First-principles data

Compound; System; Method; Remark; Valence band discontinuity (Ev of HfSe2 minus Ev of the polar layer) [eV]; top of the HfSe2 valence band referred to the vacuum level under the polar layer [eV]; Energy of the HfSe2 conduction band minimum minus that of the polar layer [eV]; Conduction band minimum of HfSe2 relative to the vacuum level below the polar layer [eV]
monolayer HfSe2 on a polar monolayer of α-In2Se3-type Al2Se3; 1×1 on 1×1 cells, the polar layer strained to fit, the polar layer's dipole towards HfSe2, which lies on its fourfold side; rev-vdW-DF2 with spin-orbit coupling; "not checked against measurements; rough, as the gap is nearly or fully closed"; -0.343; -6.827; -1.601; -6.522